First-principles data

[r²SCAN] low-density non-crystalline InGaZnO4 (mass density 5.24 g/cm³), O atom (bonded to 2 In and 1 Ga; 3.14 Å from the defect) at interstitial H (charge -1; as a hydroxyl; nearest metals Zn at 2.4 Å, In at 2.6 Å, In at 3.0 Å, Ga at 3.2 Å and Ga at 3.2 Å) (remark: such values missed their lab check; a learned potential made the glass; metals trap two of the electrons, and in HSE06 such forms are almost never as stable as charge +1; includes a lasting rearrangement of the glass): electric quadrupole coupling constant C_Q of the O-17 nucleus = 4.62 MHz, electric-field-gradient (EFG) asymmetry η = 0.83